Calculated properties

formula	space group	system	method	M_tot(with vacancy) − M_tot(pristine) [μB]
SrPd2Zn2	I4/mmm	neutral Zn vacancy	r2SCAN meta-GGA	0.00
Sr2HfO4	No. 138	neutral missing Hf atom	r2SCAN meta-GGA	0.00
Ag4CdGe2S7	No. 9	neutral missing Ag atom	r2SCAN meta-GGA	0.00
Cd3BeS4	No. 121	neutral missing S atom	r2SCAN meta-GGA	0.00